First-principles data

[PET-OMAD-S+D3(BJ) (machine-learned potential)] CaZn2PCl3 in Pm, #6, on the lattice of CaZn2PBr3 (remark: without LO-TO splitting): highest zone-center phonon frequency = 364 cm-1
[WC] SbAlF6 in R-3, #148 (remark: without LO-TO splitting): highest zone-center phonon frequency = 562 cm-1
[r2SCAN meta-GGA] In2PAs in Pmc21, #26 (remark: without LO-TO splitting): highest zone-center phonon frequency = 316 cm-1
[r2SCAN+rVV10] Zr2SSeTe2 in P3m1, #156, -2% biaxial strain in the (0001) plane (remark: without LO-TO splitting): highest zone-center phonon frequency = 304 cm-1
[r2SCAN+D3(BJ)-ATM] La3O4Br in P4/mmm (remark: without LO-TO splitting): highest zone-center phonon frequency = 524 cm-1
[DFT (PBEsol)] BaSrCo2Ga2Sn4 in Amm2, #38 (remark: without LO-TO splitting): highest zone-center phonon frequency = 261 cm-1
[DFT (PBEsol)] CrRh4 intermetallic in I4/m, #87, +0.5% uniaxial strain along [100] (remark: without LO-TO splitting): highest zone-center phonon frequency = 232 cm-1
[DFT (PBEsol)] Na2AcBiSe4 in P2/m (remark: without LO-TO splitting): highest zone-center phonon frequency = 166 cm-1
[r2SCAN meta-GGA] Rb2AlH5 (rubidium aluminum hydride) in P4/mmm, #123 (remark: without LO-TO splitting): highest zone-center phonon frequency = 1507 cm-1
[r2SCAN meta-GGA] cubic antiperovskite Ca3GeO in Pm-3m, at 8 GPa (remark: without LO-TO splitting): highest zone-center phonon frequency = 430 cm-1
[DFT (PBEsol)] RbLiBr2 (rubidium lithium bromide) in Immm, #71, at 4.5 GPa (remark: without LO-TO splitting): highest zone-center phonon frequency = 449 cm-1
[MACE-MPA-0 (machine-learned potential)] Sc2HfS4 (scandium hafnium sulfide) in Cmmm, #65 (remark: without LO-TO splitting): highest zone-center phonon frequency = 328 cm-1